Calculated properties

crystal & symmetry & method & result \\
\hline
rhombohedral Be$_{7}$B$_{2}$C$_{3}$ & R3m, No. 160 & GGA-PBE & magnetic moment 0.00 μB per atom \\
monoclinic ZrTiS$_{6}$ & Pm, No. 6 & HSE & theoretical least direct gap 1.50 eV \\
tetragonal Ba$_{2}$FeWO$_{6}$ & I4/mmm, No. 139 & r²SCAN+U & theoretical band gap 1.44 eV \\
tetragonal zinc aluminum telluride (ZnAl$_{2}$Te$_{4}$) & I-4, No. 82 & r²SCAN & shear modulus 22 GPa; Young's modulus 54 GPa \\